RuCo4Al5 (P4/mmm); DFT-HSE06; calculated bandgap energy: 0.00 eV
KIrS2 (R-3m); DFT-PBEsol; calculated bandgap energy: 1.12 eV
FrCrTe2 (R-3m); DFT-r2SCAN; Hill-averaged shear modulus G_H: 20.82 GPa; Hill-averaged Young's modulus: 51.78 GPa; elastic stiffness constant C11: 63.79 GPa; elastic stiffness constant C12: 15.99 GPa; elastic stiffness constant C13: 19.42 GPa; elastic stiffness constant C33: 66.00 GPa
Co2ZrSi2 (I4/mmm), -2% uniaxial strain along [100]; DFT-HSE06; DOS within ~0.2 eV of E_F: 0.285 states/eV per atom
Hf2V3Os (R-3m); DFT-r2SCAN; D_calc: 12.01 g cm⁻³; nearest-neighbor distance averaged over all atoms: 2.716 angstrom; lattice parameter along the a axis: 5.170 angstrom; cell length c: 12.54 angstrom; Os-site bond length averaged over the 6 nearest neighbours: 2.569 angstrom
Cd7STe6 (I-4m2); mBEEF; hole eff. mass (directional harmonic avg.): 0.238 m₀
BaRh2Sb2 (I4/mmm); PET-MAD-S 1.6 (machine-learned potential); lowest zone-center optical phonon frequency (negative if imaginary): 73.56 cm-1
A15 Zr3Au (Pm-3n), +3% biaxial strain in the (111) plane; OFR2; DOS within ~0.2 eV of E_F: 1.000 states/eV per atom
RhNi4 (I4/mmm); SevenNet-l3i5 (machine-learned potential); bulk modulus B: 206 GPa
CSe (Pnma); rev-vdW-DF2; volume per atom: 25.8 Å^3/atom
Pb2ZnOsO6 (I4/m); WC (remark: doubtful: it includes the strain energy of another functional's geometry); ΔE_f: -1.26 eV atom⁻¹
MgHg2ZnS4 (R3m); PET-OMat-S (machine-learned potential) (remark: without LO-TO splitting); highest-frequency Γ mode without LO–TO splitting: 351 cm-1